Computed values

According to DD-r2SCAN, the V$_{\mathrm{O}}$–Mg$_{\mathrm{Al}}$ complex in theta-Al$_2$O$_3$ (space group C2/m, no. 12) (most stable configuration of each charge state) (remark: not checked against measurements) has a lowest principal value of the elastic dipole (positive if it expands the crystal) (charge +1, Fermi level at the valence band top) of 3.5 eV, a middle principal value of the elastic dipole (positive if it expands the crystal) (charge +1, Fermi level at the valence band top) of 4.7 eV and a highest principal value of the elastic dipole (positive if it expands the crystal) (charge +1, Fermi level at the valence band top) of 13.8 eV.
According to HSE06, C on O's site next to Nb on Hf's site in monoclinic HfO2 (space group P21/c) (in its lowest form at each charge) (remark: not checked against measurements) has a lowest principal value of the elastic dipole (positive if it expands the crystal) (charge -1, Fermi level at the valence band top) of -0.7 eV, a middle principal value of the elastic dipole (positive if it expands the crystal) (charge -1, Fermi level at the valence band top) of 0.8 eV and a highest principal value of the elastic dipole (positive if it expands the crystal) (charge -1, Fermi level at the valence band top) of 4.9 eV.
According to DD-r2SCAN, the Ta$_{\mathrm{Zn}}$ defect in ZnO (most stable configuration of each charge state) (remark: not checked against measurements) has a lowest principal value of the elastic dipole (positive if it expands the crystal) (charge +3, Fermi level at the valence band top) of 13.0 eV, a middle principal value of the elastic dipole (positive if it expands the crystal) (charge +3, Fermi level at the valence band top) of 20.9 eV and a highest principal value of the elastic dipole (positive if it expands the crystal) (charge +3, Fermi level at the valence band top) of 20.9 eV.
According to HSE06, the Ge$_{\mathrm{Si}}$–C$_{\mathrm{Si}}$ complex in β-Si$_3$N$_4$ (most stable configuration of each charge state) (remark: not checked against measurements) has a lowest principal value of the elastic dipole (positive if it expands the crystal) (charge -2, Fermi level at the valence band top) of -1.7 eV, a middle principal value of the elastic dipole (positive if it expands the crystal) (charge -2, Fermi level at the valence band top) of -0.4 eV and a highest principal value of the elastic dipole (positive if it expands the crystal) (charge -2, Fermi level at the valence band top) of 14.7 eV.
According to HSE06, the Mg$_{\mathrm{Si}}$–Mg$_{\mathrm{Si}}$ complex in 4H-SiC (space group P6$_3$mc, no. 186) (most stable configuration of each charge state) (remark: the spin is unsure; not checked against measurements) has a lowest principal value of the elastic dipole (positive if it expands the crystal) (charge +1, Fermi level at the valence band top) of 19.4 eV, a middle principal value of the elastic dipole (positive if it expands the crystal) (charge +1, Fermi level at the valence band top) of 22.5 eV and a highest principal value of the elastic dipole (positive if it expands the crystal) (charge +1, Fermi level at the valence band top) of 24.0 eV.
At the DD-r2SCAN level, the Li$_{\mathrm{Mg}}$–B$_{\mathrm{Mg}}$ complex in MgO (most stable configuration of each charge state) (remark: not checked against measurements) shows a lowest principal value of the elastic dipole (positive if it expands the crystal) (charge 0) of -3.4 eV, a middle principal value of the elastic dipole (positive if it expands the crystal) (charge 0) of -1.2 eV and a highest principal value of the elastic dipole (positive if it expands the crystal) (charge 0) of 5.7 eV.
According to r2SCAN, Al on Sn's site next to Ga on Sn's site in rutile SnO2 (space group P42/mnm) (in its lowest form at each charge) (remark: the supercell may bias an open shell's anisotropy; not checked against measurements) has a lowest principal value of the elastic dipole (positive if it expands the crystal) (charge -1, Fermi level at the valence band top) of -21.4 eV, a middle principal value of the elastic dipole (positive if it expands the crystal) (charge -1, Fermi level at the valence band top) of -16.3 eV and a highest principal value of the elastic dipole (positive if it expands the crystal) (charge -1, Fermi level at the valence band top) of -10.7 eV.
According to HSE06, the H$_{\mathrm{i}}$–Sn$_{\mathrm{Ga}}$ complex in GaN (most stable configuration of each charge state) (remark: not checked against measurements) has a lowest principal value of the elastic dipole (positive if it expands the crystal) (charge 0) of 9.9 eV, a middle principal value of the elastic dipole (positive if it expands the crystal) (charge 0) of 11.4 eV and a highest principal value of the elastic dipole (positive if it expands the crystal) (charge 0) of 13.5 eV.